DFT results

With r2SCAN molecular dynamics, we obtain for one impact of a neutral 25 eV Ar atom on SiO2 (α-cristobalite) (101) with 2.4 (CH3)3SiO– and 2.4 OH per nm² (incident along the normal, aimed at a point 0.1 Å from the highest Si atom, on a line that passes 0.87 Å from H 2.2 Å above the top and 1.28 Å from C 1.2 Å above the top, slab at 0 K) (remark: not checked against measurements; the total energy wasn't well conserved; one trajectory, not a mean) a KE of reflected Ar of 1.53 eV, an energy ratio E1/E0 of the scattered Ar projectile of 6.1 %, a kinetic energy of the CH3 ejected from the front of 0.48 eV and a rotational and vibrational kinetic energy of the CH3 ejected from the front (as it comes clear) of 0.18 eV.
With r2SCAN molecular dynamics, we obtain for one impact of a neutral 35 eV Ar atom on clean Cu(111) dosed with 9.1 Cl atoms per nm² (incident along the normal, on a line that passes 0.84 Å from Cl 1.6 Å above the top and 0.17 Å from Cu 0.4 Å below the top, slab at 0 K) (remark: not checked against measurements; one trajectory, not a mean) a KE of reflected Ar of 4.39 eV and an energy ratio E1/E0 of the scattered Ar projectile of 12.6 %.
Calculations on one impact of a neutral 35 eV Ar atom on clean MgO(100) (incident along the normal, aimed at a point 0.1 Å from the highest Mg atom, on a line that passes 0.10 Å from Mg at the top and 0.09 Å from O 2.1 Å below the top, slab at 0 K) with r2SCAN molecular dynamics (remark: not checked against measurements; the total energy wasn't well conserved; one trajectory, not a mean) yield a KE of reflected Ar of 3.23 eV and an energy ratio E1/E0 of the scattered Ar projectile of 9.2 %.
With r2SCAN molecular dynamics, we obtain for one impact of a neutral 50 eV Ar atom on clean Si0.5Ge0.5(100)-p(2×2) surface with buckled dimers (incident along the normal, aimed at a point 0.1 Å from the highest atom, which is Ge, on a line that passes 0.09 Å from Ge at the top and 1.84 Å from Ge 1.7 Å below the top, slab at 0 K) (remark: not checked against measurements; the slab is thin for this impact; one trajectory, not a mean) a KE of reflected Ar of 4.25 eV, an energy ratio E1/E0 of the scattered Ar projectile of 8.5 %, an Ar reflection angle (from the surface normal) of 21 deg, a deflection angle of the reflected Ar from its incoming direction of 159 deg, a kinetic energy of the Ge ejected from the back (the lower of its 2 distinct values) of 1.65 eV and a kinetic energy of the Ge ejected from the back (the higher of its 2 distinct values) of 6.51 eV.
With RPBE molecular dynamics, we obtain for one impact of a neutral 25 eV Ar atom on Si(111) fully capped with H on top Si sites, 5.2 nm⁻² of which have been exchanged for Cl (incident along the normal, on a line that passes 1.16 Å from Cl 2.0 Å above the top and 1.16 Å from Si 0.1 Å below the top, slab at 0 K) (remark: not checked against measurements; one trajectory, not a mean) a KE of reflected Ar of 2.29 eV and an energy ratio E1/E0 of the scattered Ar projectile of 9.2 %.
With r2SCAN molecular dynamics, we obtain for one impact of a neutral 25 eV Ar atom on clean W(110) dosed with 14.2 O atoms per nm² (incident along the normal, aimed at a point 0.1 Å from the highest W atom, on a line that passes 1.59 Å from O 1.2 Å above the top and 1.61 Å from O 1.2 Å above the top, slab at 0 K) (remark: not checked against measurements; one trajectory, not a mean) a KE of reflected Ar of 8.38 eV, an energy ratio E1/E0 of the scattered Ar projectile of 33.5 %, an Ar reflection angle (from the surface normal) of 10 deg and a deflection angle of the reflected Ar from its incoming direction of 170 deg.
Calculations on one impact of a neutral 50 eV Ar atom on β-Si3N4(0001) with 6.0 NH2 and 6.0 NH per nm² (incident along the normal, on a line that passes 1.55 Å from H 0.1 Å above the top and 0.40 Å from H 0.8 Å below the top, slab at 0 K) with r2SCAN molecular dynamics (remark: not checked against measurements; one trajectory, not a mean) yield a KE of reflected Ar of 5.09 eV, an energy ratio E1/E0 of the scattered Ar projectile of 10.2 %, an Ar reflection angle (from the surface normal) of 18 deg and a deflection angle of the reflected Ar from its incoming direction of 162 deg.